Computed values

TPSS gives H4MnO2Br2 (C2/m) a magnetic moment of 0.56 μB/atom.
r²SCAN+rVV10 gives a sheet of TaS2 (R-3m) (2 layers) an energy of cleavage of 0.40 J/m^2.